Task: estimate the B3LYP-D4/C-PCM with no outer waters result for aqueous [CoCl3(H2O)3]⁻ (distorted octahedral, quartet).
Answer: cobalt–chlorine bond length 2.420 Å and Co–O(H2O) bond length 2.238 Å